Computed values

When Au9 Ca3 In2 (#71) is calculated with r2SCAN, the intensity reflection coefficient at 450 nm is 63 %, the intensity reflection coefficient at 550 nm is 70 %, the intensity reflection coefficient at 633 nm is 73 % and the intensity reflection coefficient at 650 nm is 74 %.

We ran r2SCAN on Rh1 Sc1 Sn4 (#140) and found that its n(Sc 3d) per atom summed over filled states is 1.9, its barycentre of the filled part of the Sc 3d band referenced to the Fermi energy is -1.86 eV, its n(Rh 4d) per atom summed over filled states is 8.5, its barycentre of the filled part of the Rh 4d band referenced to the Fermi energy is -2.52 eV, its n(Sn 5s) per atom summed over filled states is 1.5 and its barycentre of the filled part of the Sn 5s band referenced to the Fermi energy is -7.21 eV.